With GW (G0W0 from r2SCAN), we obtain for C10HgMn2O10 (space group P-1, no. 2) (+4.5% biaxial strain in the (010) plane) a computed band gap Eg of 4.5 eV.
Calculations on Pt7Ag (space group R-3m, no. 166) with PBEsol yield a density of electronic states g(E) within roughly 0.2 eV on either side of the Fermi level of 1.546 states/eV per atom.
With CHGNet 0.3.0 (machine-learned potential), we obtain for MgZnMo2O8 (space group P2) an atomic volume of 11 A^3/atom.
Calculations on Zn2Sn5Se3Te4 (space group Imm2, no. 44) with WC (remark: doubtful: it includes the strain energy of another functional's geometry) yield a formation energy from the elements of -0.3 eV per atom.
Calculations on PtNb (space group P2/m, no. 10) (on the lattice of NbRh) with LDA yield a density of electronic states g(E) within roughly 0.2 eV on either side of the Fermi level of 0.634 states/eV per atom.
Calculations on CoVGe (space group F-43m, no. 216) with HSE06 yield a computed band gap Eg of 1.6 eV.
With LDA, we obtain for C4Te6 (space group P21/c, no. 14) (remark: doubtful: it includes the strain energy of another functional's geometry) a formation energy from the elements of 0.9 eV per atom.
With PBEsol, we obtain for YNbNi2Sn2 (space group R3m) an atomic volume of 19 A^3/atom.
With HISS, we obtain for Ta13Cu3 (space group Amm2, no. 38) an atomic volume of 17 A^3/atom.
Calculations on FeLa2Te (space group R-3m, no. 166) with HSE06 yield an atomic volume of 32 A^3/atom.
With PBEsol, we obtain for PbInScCl6 (space group P312, no. 149) (+1.5% uniaxial strain along [0001]) a computed direct band gap of 2.914 eV.
With evGW@r2SCAN, we obtain for B7PAs2Sb4 (space group R3m, no. 160) a computed direct band gap of 1.734 eV.
With PBEsol, we obtain for lithium gallium sulfide (space group I-42d, no. 122) a minimum optical phonon frequency ω_min at the Γ point (imaginary modes negative) of 111.4 cm⁻¹.
With PBEsol, we obtain for CoCaF5 (space group C2/m, no. 12) (-2% biaxial strain in the (001) plane) (remark: doubtful: the gap is so narrow that the bands may be crossed or inverted) a computed band gap Eg of 0.1 eV.
Calculations on elemental chlorine (space group Pbca, no. 61) (at 4 GPa) with LDA yield a computed band gap Eg of 0.6 eV.
With HSE06, we obtain for HgSb2SeSCl2 (space group Cm) a computed band gap Eg of 1.1 eV.